Computed values

Hf(OMe)4 adsorbed on amorphous SiO2 with 4.1 F per nm², coverage 0.69 per nm², intact by rev-vdW-DF2//r2SCAN+rVV10 (remark: not checked against measurements; one small patch, and a learned potential made the glass; counts from the monomer, though the vapour can be largely dimers; the surface is metastable, as it has a lower form; at best metastable, as a reacted form is lower in r2SCAN+rVV10) => Ead (negative values indicate attraction to the surface) -1.04 eV